Computed values

| formula | space group | case | method | remark | surface energy [J/m2] |
|---|---|---|---|---|---|
| Mn3Co (100) | Cmcm | - | r²SCAN | - | 1.98 |
| chalcopyrite CdSnSb2 (114) | - | - | r2SCAN+rVV10 | - | 0.63 |
| FrK2As | Fm-3m | (100) surface | PBEsol | may be polar | 0.39 |
| 1T-chromium diselenide (0001) | - | - | r2SCAN+rVV10 | - | 0.27 |
| Ni3Ga2As (001) | Pnma | spin-unpolarized | PBEsol | - | 1.46 |
| Pa2Se3 (101) | Pnma | - | r²SCAN | - | 0.61 |
| Ba2RhO5 (001) | Pnma | - | r²SCAN | - | 0.44 |
| MgB12H9 | C2/m | (100) surface | r²SCAN | - | 0.50 |